Simulation summary

[DFT (r2SCAN)] amorphous In-Ga-Zn oxide (In:Ga:Zn = 1:3:2), Ga atom (bonded to 4 O; 2.64 Å from the defect) at interstitial H (charge -1; as a hydroxyl; nearest metals Zn at 2.4 Å, Zn at 2.4 Å, Zn at 2.4 Å, Ga at 2.6 Å and In at 2.7 Å) (remark: not checked against measurements; a learned potential made the glass; metals trap two of the electrons, and in HSE06 such forms are almost never as stable as charge +1; includes a lasting rearrangement of the glass; without the cell's charged background, about 0.2 eV higher per unit of positive charge; with the core hole its sign may differ): Ga 1s binding energy shift in the initial-state approximation, relative to the Ga mean in the pristine film = -0.18 eV, initial-state contribution to the Ga 1s binding energy shift, referenced to the same atom with no defect present = 0.06 eV
[LAK on r²SCAN geometries] non-crystalline In–Ga–Zn oxide with [In]:[Ga]:[Zn] = 1:1:4, O atom (of a hydroxyl; neighbours Zn at 1.97 Å (which has 5 O), Zn at 2.07 Å (5 O), Zn at 2.09 Å (5 O); H at 0.970 Å; 0.97 Å from the defect) at interstitial H (charge +1; as a hydroxyl; nearest metals Zn at 2.4 Å, Zn at 2.4 Å, Zn at 2.5 Å, Zn at 2.7 Å and In at 2.7 Å) (remark: such values missed their lab check; a learned potential made the glass): ¹⁷O QCC (C_Q) = -6.39 MHz, EFG asymmetry parameter η = 0.42
[LAK on r²SCAN geometries] a-Ga-Zn-O (cation ratio Ga:Zn = 1:2), O atom (bonded to 3 Zn; to 4 Zn without the defect; 3.01 Å from the defect) at an O vacancy (charge +2; the missing O was bonded to 1 Ga and 2 Zn; nearest metals Ga at 1.9 Å, Zn at 2.6 Å, Zn at 3.0 Å, Ga at 3.0 Å and Zn at 3.6 Å) (remark: such values missed their lab check; a learned potential made the glass): ¹⁷O QCC (C_Q) = 2.83 MHz
[PBEsol on HSE06 geometries] SiO2 on Si(111), Si dangling bond (backed by two O and one Si) (charge 0; spin moment 1 μB; 1.4 Å into the amorphous SiO2 from the interface; nearest its centre are Si at 0.0 Å, O at 1.6 Å and O at 1.7 Å) in a stack (remark: atoms' shifts narrowly missed their lab check; one small model of the interface): defect-induced Si 2p core-level binding-energy shift without final-state effects, for an individual atom 0.0 Å from the defect centre = 0.26 eV, defect-induced O 1s core-level binding-energy shift without final-state effects, for an individual atom 1.6 Å from the defect centre = 0.16 eV, defect-induced O 1s core-level binding-energy shift without final-state effects, for an individual atom 1.7 Å from the defect centre = 0.19 eV, defect-induced Si 2p core-level binding-energy shift without final-state effects, for an individual atom 2.4 Å from the defect centre = 0.15 eV, defect-induced Si 2p core-level binding-energy shift without final-state effects, for an individual atom 3.1 Å from the defect centre = 0.07 eV, defect-induced Si 2p core-level binding-energy shift without final-state effects, for an individual atom 3.2 Å from the defect centre = 0.05 eV
[binary-encounter-Bethe (BEB) theory on G0W0 levels//ωB97X-D3(BJ)] gaseous SOBr2, name: thionyl bromide (remark: not checked against measurements): total ionisation cross section σ_ion for 12 eV electrons = 0.421 Å², total ionisation cross section σ_ion for 15 eV electrons = 2.25 Å², total ionisation cross section σ_ion for 20 eV electrons = 5.24 Å², total ionisation cross section σ_ion for 30 eV electrons = 9.24 Å², total ionisation cross section σ_ion for 50 eV electrons = 12.3 Å², total ionisation cross section σ_ion for 70 eV electrons = 12.8 Å²
[DFT (r2SCAN)] non-crystalline In–Ga–Zn oxide with [In]:[Ga]:[Zn] = 1:1:2, Ga atom (with a share of the trapped electrons; neighbours O at 1.90, 1.92 and 1.93 Å; nearest metal Ga at 2.54 Å; 1.48 Å from the defect) at an O vacancy (charge 0; the missing O was bonded to 2 Ga and 1 Zn; nearest metals Ga at 1.5 Å, Ga at 1.7 Å, Zn at 2.0 Å, Zn at 3.5 Å and Ga at 3.6 Å) (remark: such values missed their lab check; a learned potential made the glass): ⁷¹Ga C_Q = -21.8 MHz, EFG asymmetry parameter η = 0.39
[hybrid DFT (HSE06)] diamond cubic Si in Fd-3m, Pt on Si's site next to Se on Si's site, net spin 0 μB at charge +2 and 1 μB at charge +1 (remark: such energies were too low in their lab check): Eem^vert (e⁻ capture, initial q = +2) = 0.72 eV, vertical excitation energy from the defect level to the CBM, initial charge state +1 = 0.98 eV, vertical optical emission energy, defect to valence band, charge +1 before capture = 0.16 eV, vertical photoionisation energy for hole release from charge state +2 = 0.42 eV
[harmonic transition-state theory on r²SCAN+rVV10//rev-vdW-DF2] elementary step Ir(CH2CHCH2)(CO)3* → Ir(CH2CHCH2)(CO)2* + CO* on Ir(111) at an O precoverage of 7.4 nm⁻², A = 1.61 nm² (remark: the same calculation in rev-vdW-DF2 missed its lab check on clean surfaces' barriers; a ligand is bound by another atom than usual; an adsorbed state may be short-lived; may be too fast, as any rise to the separated fragments isn't counted): base-10 logarithm of the forward reaction rate constant in s⁻¹ at 200 °C = 12.2, base-10 logarithm of the forward reaction rate constant in s⁻¹ at 300 °C = 12.3, base-10 logarithm of the forward reaction rate constant in s⁻¹ at 400 °C = 12.4
[DFT (r2SCAN)] TaSi2 in P6222, free-standing 1.13 nm thick (10-11) film, 29 atomic layers, both faces Si-terminated and cut 0.67 Å above the next Si layer, 300 K, current along [1-210], by projection on atomic spheres: fraction of the ballistic conductance carried by layer 13 from the top (Si) = 0.8 %, fraction of the ballistic conductance carried by layer 14 from the top (Ta) = 8.1 %, fraction of the ballistic conductance carried by layer 15 from the top (Ta) = 7.0 %, fraction of the ballistic conductance carried by layer 16 from the top (Ta) = 7.8 %, fraction of the ballistic conductance carried by layer 17 from the top (Si) = 1.0 %, fraction of the ballistic conductance carried by layer 18 from the top (Si) = 0.8 %
[DFT-PBEsol] α-cristobalite SiO2(101) with a single-silanol density of 4.9 nm⁻², band of the Si-O stretch of OH bonded to Si (mixed with the bend of OH bonded to Si; motion of the slab's own bonds; the lower in wavenumber of 2 such; 3 modes per cell) at the reacting site before the step Al-O-H* + HfCl4 → Al-O-HfCl3* + HCl (earlier: AlMe3 monomer binds at O-H and loses Me as CH4, then H2O replaces the grafted group's Me with OH, releasing CH4 (twice)), simulation cell of 1.6 nm² (remark: not checked against measurements; rough, from few k-points): absolute IR intensity A per cell (E ∥ surface, both directions summed) = 310 km/mol
[r²SCAN with semicore states] non-crystalline In–Ga–Zn oxide with [In]:[Ga]:[Zn] = 1:3:6, Zn atom (bonded to 4 O at 1.92 to 2.18 Å), no defects, quench #6 (remark: such values missed their lab check; a learned potential made the glass): QCC C_Q for Zn-67 = 25.0 MHz
[PBEsol on HSE06 geometries] monoclinic hafnium dioxide in No. 14, Sr(Hf)-Cu(i) associate, charge +2, spin 1/2, about C1 symmetry, nucleus: Hf with 7 O at 2.03 to 2.26 Å, 3.12 Å from the atom with the most spin: integrated spin magnetization in the atom's Voronoi volume = -0.003 electrons
[RPBE ΔSCF on r²SCAN+rVV10 geometries] bare Mo(110), Zn atom (bonded to 2 C, and to 4 Mo of the surface) of intact adsorbed ZnMe2, coverage 0.89 per nm² (remark: its lab check passed, but had no case like this; its calibration, in a metal, may not carry over; at best metastable, as a reacted form is lower): binding energy of the Zn 2p3/2 photoemission line (zero at the Fermi level, calibrated using one measured line) = 1021.24 eV
[r²SCAN+rVV10] bare TiN(100), surface N atom (bonded to 5 Ti, and to Ga of the adsorbate; level with the adsorbate-free surface's top heavy atom) beside the adsorbed product of the step GaEt3 → GaEt2* + Et*, coverage 0.86 per nm² (remark: the product may have lower forms): length of the shortest nitrogen–titanium bond = 2.13 Å, maximum bond distance r_max(N–Ti) = 2.25 Å, length of the N-Ga bond to the adsorbed species = 2.17 Å
[BEEF-vdW on rev-vdW-DF2 geometries] adsorbate-free rutile-type SnO2(110), ordered monolayer of the thiol C11H24OS (R-SH → RS* + H*, R = 11-hydroxyundecyl, H* on a surface anion), molecules packed at 3.11 per nm², 2 to a cell (remark: not checked against measurements; sensitive to the slab's thickness): per-molecule reaction energy ΔEr (from the uncoated surface and gaseous reactant, ΔEr < 0 favorable) = -2.07 eV
[rev-vdW-DF2 with spin-orbit coupling] a 6-layer stack of WSe2 in AbA BcB CaC AbA BcB AbA stacking, sites lettered from the bottom, anions in capitals (remark: not checked against measurements): wavefunction weight on layer 5 from the bottom at the conduction band edge Ec = 2 %, wavefunction weight on layer 6 from the bottom at the conduction band edge Ec = 1 %
[ωB97M-V/C-PCM//B3LYP-D4] aqueous cleavage of the Si-O bond of Si-OH at a corner of the cage Si4O6, whose other corners bear H (a cluster model of SiO2) by water (helped by H3PO4), extra explicit waters: 3, etchant: 1 M, mechanism: associative (remark: this method missed its lab check): Gibbs free energy of the reactant complex relative to the separated reactants at 25 °C = 15.1 kJ mol⁻¹, Gibbs free energy of the first transition state (Si-O bond formation) relative to the separated reactants at 25 °C = 45.8 kJ mol⁻¹, Gibbs free energy of the first intermediate (adduct) relative to the separated reactants at 25 °C = 37.8 kJ mol⁻¹, G(INT3, adduct) − G(separated reactants) at 25 °C = 40.3 kJ mol⁻¹, Gibbs free energy change at 25 °C on going from the separated reactants to transition state 4 (breaking of the Si-O bond) = 46.6 kJ mol⁻¹, Gibbs free energy of the product complex relative to the separated reactants at 25 °C = 17.6 kJ mol⁻¹
[LC-ωPBE-D3(BJ)/SMD//B3LYP-D4] aqueous Si-N bond cleavage of SiF2-NH in the SiF2NH(SiH2NH) ring (silicon nitride cluster model) by water, extra explicit H2O: 3, medium: pure water, mechanism: associative (remark: this method missed its lab check; ωB97M-V's Si-N barriers are far below those from measured etch rates): activation free energy at 25 °C (largest rise from the reactants or any earlier minimum) = 29.1 kJ mol⁻¹, lg(k/s⁻¹) per bond from Eyring theory in pure H2O at 25 °C = 7.7
[r²SCAN+rVV10] shorted metal-ferroelectric-metal structure of Pca2_1 HfO2(001) with N-terminated HfN(111) as top and bottom electrodes, 8 cation planes thick, rock-salt HfN strained to fit the film, abrupt single-domain model, polarization counted from cubic fluorite, at the interface that the polarization points toward (remark: not checked against measurements; the electrode is strained by up to 5.8%; an electrode reconstructed; the film reconstructed here): d_int (last cation plane of the film to first plane of the electrode) = 2.37 Å, rumpling of the electrode's first atomic plane = 1.43 Å, area-normalized Bader charge of the adjacent half-electrode = -1.90 e/nm², average net Bader charge of the outermost O in the film = -1.28 e, maximum height of the film's O atoms above its outermost cation plane = 0.28 Å
[DFT (r2SCAN)] amorphous In-Ga-Zn oxide (In:Ga:Zn = 1:2:1), O atom (bonded to 1 In and 2 Ga; to 2 In and 2 Ga without the defect; 3.22 Å from the defect) at interstitial H (charge +1; as a hydroxyl; nearest metals Ga at 2.3 Å, Ga at 2.4 Å, In at 2.8 Å, Ga at 2.9 Å and In at 3.0 Å) (remark: not checked against measurements; a learned potential made the glass; includes a lasting rearrangement of the glass; without the cell's charged background, about 0.2 eV higher per unit of positive charge; with the core hole its sign may differ): O 1s binding energy shift in the initial-state approximation, relative to the O mean in the pristine film = 0.54 eV, initial-state contribution to the O 1s binding energy shift, referenced to the same atom with no defect present = -0.13 eV
[PBE0-D4//rev-vdW-DF2] solid La(C12H24N3)3 (C12H24N3 has SMILES CC(C)N=C([N-]C(C)C)N1CCCCC1), hypothetical molecular crystal built by substitution into the Ce analogue's structure, P-1, 2 f.u. per primitive cell (remark: the same calculation in rev-vdW-DF2 missed its lab check on differences between like compounds): magnitude of the static lattice energy (vibrations neglected) = 151.9 kJ mol⁻¹, sublimation enthalpy at 298 K, estimated as the static lattice energy magnitude minus 2RT = 147.0 kJ mol⁻¹, change in D4 dispersion energy on sublimation (static, gas minus crystal) = 188.6 kJ mol⁻¹
[r²SCAN+rVV10] initially clean Nb(110) after adsorption of 19.6 S atoms per nm², cell area 0.92 nm² (remark: a rebuilt layer, which a real surface needn't reach; from a provisional projection): avg. ICOHP (Nb–Nb back bonds, intact), before modification, surface Nb binding 2 added S = -1.87 eV, ICOHP_avg,after of retained Nb–Nb back bonds for surface Nb coordinated by 2 added S = -1.56 eV
[HSE06 ΔSCF] HfO2/SiO2 on Si0.5Ge0.5(001) strained to Si, O atom (bonded to 2 Si at 1.65 to 1.66 Å with an angle of 139°; 2.3 Å from the defect's centre; 0.1 Å into the Si0.5Ge0.5 from the Si0.5Ge0.5/SiO2 interface at the channel's upper face) at a Si dangling bond (backed by one Ge, one O and one Si) with added Cl (charge 0; 0.2 Å into the Si0.5Ge0.5 from the Si0.5Ge0.5/SiO2 interface at the channel's upper face) in a stack (remark: atoms' shifts narrowly missed their lab check; one small model of the interface; the alloy is an ordered stand-in; includes this model's interface dipole): O 1s binding energy shift with respect to the average peak position within the amorphous SiO2 on top of the channel without the defect = -0.88 eV
[LAK on r²SCAN geometries] a-In-Ga-O (cation ratio In:Ga = 1:1), H atom (of a hydroxyl; nearest O at 0.966 and 2.39 Å; its O has Ga at 1.90 Å (which has 5 O), In at 2.08 Å (5 O)) at interstitial H (charge +1; as a hydroxyl; nearest metals In at 2.5 Å, Ga at 2.5 Å, Ga at 2.7 Å, Ga at 3.1 Å and Ga at 3.1 Å) (remark: such values missed their lab check, which had only other elements; a learned potential made the glass; includes a lasting rearrangement of the glass): quadrupolar coupling C_Q(²H) = 0.298 MHz, EFG asymmetry parameter η = 0.06
[DFT-PBEsol] layered hexagonal (held flat) AlN with Ca on 8.33% of the cation sites and Ti on 8.33% of the cation sites, clamped to the wurtzite phase's (0001) plane at +3% biaxial strain, one quasi-random Al40Ca4Ti4N48 cell (remark: the same calculation in HSE06 missed its lab check): calculated bandgap energy (counting any defect levels) = 1.04 eV
[r²SCAN+rVV10//rev-vdW-DF2] decomposition of surface-bound Si2H6 to surface-bound SiH3SiH2 and H on Si-terminated PtSi(011) (b < a < c) bearing an Si precoverage of 15.8 per nm², A = 1.58 nm² (remark: the same calculation in rev-vdW-DF2 missed its lab check on clean surfaces' barriers; the surface itself rearranges; the layer rearranges into a lower form than its reference; an adsorbed state may be short-lived; the search may have missed a lower arrangement of the layer): reverse reaction barrier with respect to separately adsorbed products = 1.95 eV
[r²SCAN with a full core hole] a-In-Ga-O (cation ratio In:Ga = 2:1), O atom (neighbours In at 2.12 Å (which has 6 O), In at 2.15 Å (3 O), In at 2.19 Å (6 O); 3.67 Å from the defect) at an O vacancy (charge 0; the missing O was bonded to 4 In; nearest metals In at 1.8 Å, In at 2.1 Å, In at 2.3 Å, In at 2.7 Å and Ga at 3.7 Å) (remark: such values missed their lab check; a learned potential made the glass): O K-edge absorption onset shift relative to the same atom without the defect = 0.06 eV, shift of the intensity-weighted mean energy of the O K-edge absorption vs. the same atom with the defect absent = -0.06 eV
[ωB97X-D3(BJ)] transition state of the gas-phase protolysis WH2Cp2 + PH3 → WH2(PH2)Cp + CpH, step 1 of 2 on the singlet surface: d(H–C) for the bond formed by the reaction = 2.19 Å, H-C Mayer bond order (bond formed by the reaction) = 0.06
[DFT (r2SCAN)] cadmium(II) selenide (CdSe) in No. 216, under [110] uniaxial tensile stress: ΔV/V0 at 15% tensile strain = 0.4 %, ΔV/V0 at 17.5% tensile strain = -0.7 %, ΔV/V0 at 20% tensile strain = -2.4 %, ΔV/V0 at 22.5% tensile strain = -4.6 %
[DFT (r2SCAN)] diamond-cubic germanium in No. 227, C(Ge)-Si(Ge) associate, at the measured lattice, charge 0, C3v symmetry, atom: the defect's Si, with 1 C and 3 Ge as neighbours: highest local vibrational mode (LVM) frequency with only this atom allowed to move = 349 cm⁻¹, middle principal Einstein frequency of the atom with the rest of the lattice held fixed = 335 cm⁻¹, Einstein wavenumber along the softest principal axis (all other atoms fixed) = 335 cm⁻¹
[ωB97X-D3(BJ)] NbCl5 + HBr → NbBrCl4 + HCl (gas-phase protonolysis): ΔS‡ (298 K, 1 bar, singlet path, vs. separated reactants) = -142.5 J/(mol K), ΔZPVE from the separated reactants to the singlet TS = -2.7 kJ mol⁻¹
[DFT (r2SCAN)] magnesia (MgO) in No. 225, B(Mg), charge +1, C3v symmetry, local vibrational mode: the highest of 3, 2-fold degenerate (remark: its lab check passed, but had no case like this): mode frequency (harmonic) = 1143 cm⁻¹, harmonic LVM frequency for ¹⁰B instead of ¹¹B at the defect B site = 1184 cm⁻¹